Simulation summary

Task: estimate the GGA-PBE result for CsRbLu$_2$Se$_4$ (010) (No. 12) (4.2 Å slab).
Answer: surface energy γ 0.27 J/m2

Q: What does GGA-PBE give for NbAl$_5$ (10$\bar{1}$0) (No. 182) (8.7 Å slab)?
A: The surface energy γ is 1.70 J/m2.

Task: estimate the GGA-PBEsol result for the (100) surface of PbFBr (P4/nmm) (8.3 Å film).
Answer: surface energy γ 0.24 J/m2

Task: estimate the PET-MAD-S 1.6 (machine-learned potential) result for NbC (10$\bar{1}$0) (No. 194) (10.8 Å slab).
Answer: surface energy γ 2.79 J/m2
When NbC (Fm-3m) is measured, the mean surface energy is 2.35 J/m².

Task: estimate the PET-OMat-S (machine-learned potential) result for t-Te (0001) (9.9 Å slab).
Answer: surface energy γ 0.32 J/m2

Q: What does SevenNet-l3i5 (machine-learned potential) give for Ru$_2$CoSn (110) (No. 225) (8.8 Å slab)?
A: The surface energy γ is 1.71 J/m2.

Task: estimate the GGA-PBE result for Li$_3$PS$_2$Se$_2$ (110) (No. 42) (8.7 Å slab).
Answer: surface energy γ 0.25 J/m2

Q: What does LDA give for InGaAlN$_3$ (001) (No. 4) (9.8 Å slab)?
A: The surface energy γ is 2.21 J/m2.

Q: What does PET-OMAD-S (machine-learned potential) give for the (110) surface of potarite (PdHg) (P4/mmm) (6.3 Å film)?
A: The surface energy γ is 0.97 J/m2.

Task: estimate the GGA-PBE result for the (110) surface of Ti2CN (P4/mmm) (4.3 Å film).
Answer: surface energy γ 1.54 J/m2

Q: What does GGA-PBE give for the (010) surface of RhIrO4 (Cmmm) (9.7 Å film)?
A: The surface energy γ is 1.12 J/m2.

Q: What does MACE-MPA-0 (machine-learned potential) give for W$_2$MoSi$_6$ (001) (No. 21) (19.8 Å slab)?
A: The surface energy γ is 1.79 J/m2.